DFT results

GGA-PBEsol run on gold(I) bromide (AuBr), two-dimensional (2D) nanosheet, uniaxial strain of +6% in the sheet plane, transverse to the shortest primitive vector, no Poisson relaxation finished: geometric thickness (center to center of the outermost atoms) = 3.944 angstrom
r²SCAN run on AsTeCl, two-dimensional (2D) nanosheet finished: geometric thickness (center to center of the outermost atoms) = 4.694 angstrom, cell length a = 3.726 angstrom
r²SCAN run on SiPH6F, sheet finished: geometric thickness (center to center of the outermost atoms) = 3.129 angstrom, cell length a = 5.185 angstrom, mean distance between the silicon site and the 3 closest atoms = 1.479 angstrom
LDA run on Si₃H, two-dimensional (2D) nanosheet, under an in-plane biaxial strain of -1% finished: geometric thickness (center to center of the outermost atoms) = 10.07 angstrom, shortest H nearest-neighbour distance = 1.507 angstrom, first-shell H bond distance (max.) = 1.507 angstrom
GGA-PBEsol run on HAlO₂, two-dimensional (2D) nanosheet, uniaxial strain of +2.4% in the sheet plane, transverse to the shortest primitive vector, no Poisson relaxation finished: geometric thickness (center to center of the outermost atoms) = 5.257 angstrom, first-shell O bond distance (max.) = 1.960 angstrom
PBE+D3(BJ) run on In6TeSSe4, sheet (remark: doubtful: a label or description may not fit the structure that was computed) finished: geometric thickness (center to center of the outermost atoms) = 12.44 angstrom
GGA-PBEsol run on H₂ZnO₂, two-dimensional (2D) nanosheet, under an in-plane biaxial strain of +1% finished: geometric thickness (center to center of the outermost atoms) = 3.960 angstrom, shortest Zn nearest-neighbour distance = 2.110 angstrom, first-shell Zn bond distance (max.) = 2.110 angstrom
r²SCAN run on CaH2O2, sheet, on the lattice of CdH2O2 finished: geometric thickness (center to center of the outermost atoms) = 4.259 angstrom, mean distance between the calcium site and the 6 closest atoms = 2.345 angstrom
GGA-PBEsol run on GaS, sheet, +0.75% uniaxial strain in its plane, at right angles to a shortest lattice vector finished: geometric thickness (center to center of the outermost atoms) = 4.606 angstrom, first-shell Ga bond distance (max.) = 2.435 angstrom, lateral strain ε_lat (in-plane) = -0.180 %
GGA-PBE run on SbVSe4, sheet (remark: not the ground state) finished: geometric thickness (center to center of the outermost atoms) = 3.107 angstrom, cell length a = 3.620 angstrom, b-axis length = 6.684 angstrom, mean distance between the vanadium site and the 6 closest atoms = 2.542 angstrom
GGA-PBEsol run on ordered TiSe₀.₂₅S₁.₇₅, two-dimensional (2D) nanosheet, uniaxial ε = +1.5% along the shortest lattice translation finished: geometric thickness (center to center of the outermost atoms) = 3.036 angstrom
GGA-PBEsol run on CuF2, sheet, on the lattice of AgF2 (remark: doubtful) finished: geometric thickness (center to center of the outermost atoms) = 1.630 angstrom
GGA-PBE run on C, sheet, -1% uniaxial strain in its plane, at right angles to a shortest lattice vector finished: geometric thickness (center to center of the outermost atoms) = 0.000 angstrom